Calculations on CoCuAl (F-43m) with PET-OMat-S (machine-learned potential) (remark: without LO-TO splitting) yield a highest phonon wavenumber at q = 0 (without LO–TO splitting) of 299 cm^-1.
Calculations on Al4SiO8 (C2/m) with rigid-ion Morse (force field) (remark: without LO-TO splitting) yield a highest phonon wavenumber at q = 0 (without LO–TO splitting) of 971 cm^-1.
With SevenNet-l3i5 (machine-learned potential), we obtain for orthorhombic magnesium zinc fluoride MgZnF4 (#65) (remark: without LO-TO splitting) a highest phonon wavenumber at q = 0 (without LO–TO splitting) of 489 cm^-1.
Calculations on tetragonal iridium palladium germanide IrPdGe (#129) with DFT (PBEsol) (remark: without LO-TO splitting) yield a highest phonon wavenumber at q = 0 (without LO–TO splitting) of 285 cm^-1.
Calculations on orthorhombic intermetallic FeCoPtNi (#25) with EAM (force field) (remark: without LO-TO splitting) yield a highest phonon wavenumber at q = 0 (without LO–TO splitting) of 292 cm^-1.
Calculations on monoclinic Al3Ga2As2Sb3 (#8) with DFT (PBE) (remark: without LO-TO splitting) yield a highest phonon wavenumber at q = 0 (without LO–TO splitting) of 330 cm^-1.
Calculations on monoclinic iridium zinc aluminum boride Ir4ZnAlB4 (#12) with PET-OMat-S (machine-learned potential) (remark: doubtful: it relaxed to a cell whose proportions differ from the given one's by over 8%; without LO-TO splitting) yield a highest phonon wavenumber at q = 0 (without LO–TO splitting) of 647 cm^-1.
Calculations on Fe5CoNi4 (P2/m) with MACE-MPA-0 (machine-learned potential) (remark: without LO-TO splitting) yield a highest phonon wavenumber at q = 0 (without LO–TO splitting) of 264 cm^-1.
Calculations on hexagonal intermetallic FePd (#194) with DFT (PBEsol) (remark: without LO-TO splitting) yield a highest phonon wavenumber at q = 0 (without LO–TO splitting) of 248 cm^-1.
With SevenNet-0+D3(BJ) (machine-learned potential), we obtain for monoclinic ScBi2SbSe2Te4 (#6) (remark: without LO-TO splitting) a highest phonon wavenumber at q = 0 (without LO–TO splitting) of 188 cm^-1.
With SevenNet-0 (machine-learned potential), we obtain for orthorhombic tungsten molybdenum silicide WMo2Si6 (#21) (remark: without LO-TO splitting) a highest phonon wavenumber at q = 0 (without LO–TO splitting) of 335 cm^-1.
With MACE-MPA-0 (machine-learned potential), we obtain for orthorhombic tungsten titanium oxide WTiO4 (#31) (remark: doubtful: it relaxed to a cell whose proportions differ from the given one's by over 8%; without LO-TO splitting) a highest phonon wavenumber at q = 0 (without LO–TO splitting) of 679 cm^-1.
With DFT (PBE), we obtain for orthorhombic Al3PN2 (#36) (remark: without LO-TO splitting) a highest phonon wavenumber at q = 0 (without LO–TO splitting) of 656 cm^-1.
Calculations on Hf4ZnSi (I422) with PET-OMAD-S (machine-learned potential) (remark: without LO-TO splitting) yield a highest phonon wavenumber at q = 0 (without LO–TO splitting) of 309 cm^-1.
With DFT (PBE), we obtain for tetragonal tantalum niobium carbide Ta3NbC4 (#123) (remark: without LO-TO splitting) a highest phonon wavenumber at q = 0 (without LO–TO splitting) of 637 cm^-1.
Calculations on tetragonal intermetallic Fe2CoNi (#119) with MEAM (force field) (remark: without LO-TO splitting) yield a highest phonon wavenumber at q = 0 (without LO–TO splitting) of 289 cm^-1.
With PET-MAD-S 1.6 (machine-learned potential), we obtain for tetragonal HfTiCN (#123) (remark: without LO-TO splitting) a highest phonon wavenumber at q = 0 (without LO–TO splitting) of 579 cm^-1.
With PET-OMat-S+D3(BJ) (machine-learned potential), we obtain for monoclinic Bi2BrI5 (#8) (remark: without LO-TO splitting) a highest phonon wavenumber at q = 0 (without LO–TO splitting) of 145 cm^-1.
With PET-MAD-S 1.6 (machine-learned potential), we obtain for monoclinic TaTiGe2Si2 (#5) (remark: without LO-TO splitting) a highest phonon wavenumber at q = 0 (without LO–TO splitting) of 362 cm^-1.
With DFT (PBE), we obtain for rhombohedral Al2NP (#166) (remark: without LO-TO splitting) a highest phonon wavenumber at q = 0 (without LO–TO splitting) of 477 cm^-1.
With PET-OMAD-S (machine-learned potential), we obtain for HfSiC2 (P3m1) (remark: without LO-TO splitting) a highest phonon wavenumber at q = 0 (without LO–TO splitting) of 779 cm^-1.
Calculations on rhombohedral GeBiSbTe4 (#160) with DFT (LDA) (remark: without LO-TO splitting) yield a highest phonon wavenumber at q = 0 (without LO–TO splitting) of 174 cm^-1.
Calculations on FeCoNi (I4mm) with DFT (PBEsol) (remark: without LO-TO splitting) yield a highest phonon wavenumber at q = 0 (without LO–TO splitting) of 277 cm^-1.
Calculations on orthorhombic W2GeSi3 (#38) with SevenNet-l3i5 (machine-learned potential) (remark: without LO-TO splitting) yield a highest phonon wavenumber at q = 0 (without LO–TO splitting) of 460 cm^-1.